First-principles data

* cubic boron arsenide [F-43m], Ga on the B site: HSE06 hybrid DFT nearest-neighbour Ga–As distance, charge state 0 2.28 Å, off-center displacement of Ga (charge state 0) 0.02 Å